DFT results

r2SCAN+rVV10 run on trigonal Y2O2Se (yttrium oxyselenide) [P-3m1] finished: formation energy = -3.47 eV per atom
DFT (r2SCAN) run on rhombohedral HgP [R-3m] (remark: with spin-orbit coupling) finished: energy above competing phases = 67 meV/atom
PBEsol, with the gap widened to HSE06's run on ullmannite-type IrSbS finished: electronic permittivity with the gap widened to HSE06's = 13.7, static permittivity with the gap widened to HSE06's = 18.9
r2SCAN+rVV10 run on Li2ZnGeO4 [Pc] finished: largest coupling of a longitudinal thickness vibration = 8.8 %, largest longitudinal piezoelectric strain coefficient = 9.2 pC/N, largest longitudinal piezoelectric stress coefficient = 0.98 C/m², largest transverse coefficient e31,f of a clamped film = 0.81 C/m², largest longitudinal piezoelectric voltage coefficient = 123.7 mV m/N, largest harvesting figure e31,f²/ε = 9.7 GPa
r2SCAN, from the optical spectrum run on Ni2TaAl [Fm-3m] finished: plasma energy of the free electrons = 4.21 eV
DFT (r2SCAN) run on monoclinic CaMg3Zn [P21/m] finished: calculated band gap = 0.00 eV
DFT (r2SCAN) run on cubic ZrTa3N4 [Pm-3m] finished: density = 13.10 g/cm³, energy above competing phases = 310 meV/atom, cohesive energy = 7.29 eV/atom, states at Fermi level = 0.39 per eV per atom
r2SCAN, of the electrons alone, at long wavelengths run on trigonal Na2Ge(OH)6 (sodium hexahydroxogermanate) [P-3] finished: birefringence = 0.070, refractive index = 1.571
r2SCAN, for one domain at 0 K run on tetragonal Al2GeS [I-42d] finished: size of the longitudinal piezoelectric coefficient d along c = 0.0 pC/N
r2SCAN, from the optical spectrum run on Ta3B2 [P4/mbm] finished: plasma energy of the free electrons = 4.76 eV
DFT (r2SCAN) run on hexagonal Mn2AlC [P63/mmc] finished: bulk modulus = 166 GPa
hybrid DFT (HSE06) run on Ag2BeSiTe4 [I-4] finished: formation energy = -0.26 eV per atom